Calculated properties

| crystal | case | theory | remark | local magnetic moment on the Li atom in charge state -2, within its PAW sphere [μ_B] |
|---|---|---|---|---|
| 4H-silicon carbide | lithium substituting for silicon (LiSi), substitutional site 2a, coordination number 4 with C ligands, mean bond length at the site 1.88 Å | r²SCAN | the spin is unsure | 0.03 |